Computed values

Crystal & Symmetry & Theory & Result \\
\hline
AlGaPt & F$\bar{4}$3m, cubic & DFT (r2SCAN) & current spin polarization P (majority minus minority) 0.0 % \\
Na$_{2}$GeSe$_{3}$ & Cmc2$_{1}$, orthorhombic & r²SCAN+rVV10 & E$_{b}$ (indirect exciton, incl. ionic screening) 0.1314 eV; E$_{b}$ (lowest exciton, electronic + ionic screening) 0.1314 eV; ground-state exciton radius with lattice screening 8.7 angstrom; ħω_ph at 90% of cumulative ionic screening 40 meV; phonon-screening-induced relative reduction in E$_{b}$ of the lowest exciton 34 %; E$_{b}$(direct exciton)/ħω(highest polar phonons) 2.74 \\
CuPt-ordered InSb$_{0.5}$As$_{0.5}$ & - & r²SCAN+rVV10 & density ρ 5.64 g cm⁻³; energy relative to the most stable decomposition products 27 meV/atom; E$_{coh}$ per atom 3.03 eV/atom; density of states at the Fermi level 0.01 per eV per atom \\
GaFe$_{3}$Sc$_{2}$ & P6$_{3}$/mmc, hexagonal & r²SCAN+rVV10 & average volume per atom 15 Å³/atom \\